Calculated properties

AgMoO2(PO4) [P21/c], Cl on O's site, site 4e at 0.04 0.16 0.76, in the growth that favours it most
functional: r2SCAN with HSE06 band edges
formation energy with Fermi level in mid gap: 0.56 eV

Zn2Si2SbAs3 [C2], Si vacancy, in the growth that favours it most
functional: r2SCAN with HSE06 band edges
remark: further charges may be stable
formation energy with Fermi level in mid gap: 1.73 eV

tetragonal barium magnesium disilicate, barium-site potassium (K_Ba), in the growth that favours it most
functional: r2SCAN with HSE06 band edges
remark: further charges may be stable
formation energy with Fermi level in mid gap: -0.20 eV

Ag2MgSiS4 [I-4], Al on Si's site, in the growth that favours it most
functional: r2SCAN with HSE06 band edges
formation energy with Fermi level in mid gap: 0.19 eV

half-Heusler ScPdSb, vacant palladium site (Va_Pd), in the growth that favours it most
functional: r2SCAN with HSE06 band edges
remark: further charges may be stable
formation energy with Fermi level in mid gap: 0.59 eV

Sr2In2O5 [C2/m], Sn on In's site, in the growth that favours it most
functional: r2SCAN with HSE06 band edges
formation energy with Fermi level in mid gap: -0.63 eV

In2Te2Se [Cc], Te vacancy, site 4a at 0.15 0.28 0.9, in the growth that favours it most
functional: r2SCAN+rVV10 with HSE06 band edges
remark: further charges may be stable
formation energy with Fermi level in mid gap: 1.83 eV

anti-bixbyite magnesium phosphide, phosphorus-site oxygen (O_P), site 24d at 0.27 0 0.25, in the growth that favours it most
functional: r2SCAN with HSE06 band edges
formation energy with Fermi level in mid gap: 1.67 eV

In3AsP2 [Cc], In vacancy, site 4a at 0.01 0.41 0.01, in the growth that favours it most
functional: r2SCAN+rVV10 with HSE06 band edges
formation energy with Fermi level in mid gap: 2.43 eV

Cu2ZnSnS4 (copper zinc tin sulfide) [I-4, tetragonal], tin-site aluminum (Al_Sn), in the growth that favours it most
functional: r2SCAN with HSE06 band edges
formation energy with Fermi level in mid gap: 0.31 eV

1T-SnSeS, vacant sulfur site (Va_S), in the growth that favours it most
functional: r2SCAN+rVV10 with HSE06 band edges
remark: further charges may be stable
formation energy with Fermi level in mid gap: 1.37 eV

tetragonal arsenic(V) oxide, arsenic-site molybdenum (Mo_As), site 4a at 0.1 0.1 0, in equilibrium with the phases into which the crystal would decompose
functional: r2SCAN with HSE06 band edges
formation energy with Fermi level in mid gap: 0.21 eV